First-principles data

formula; case; theory; remark; IIR per cell (E ⊥ surface) [km/mol]
α-cristobalite SiO2(101) surface with 4.9 single silanol groups per nm²; "band of the O-H stretch of weakly hydrogen-bonded OH bonded to Si (the higher in wavenumber of 2 such; 2 modes per cell) at the reacting site before the step O-H* + Si(nPr)(OMe)3 → O-Si(OMe)3* + C3H8, slab model with a cell area of 1.6 nm²"; rev-vdW-DF2; not checked against measurements; 4.5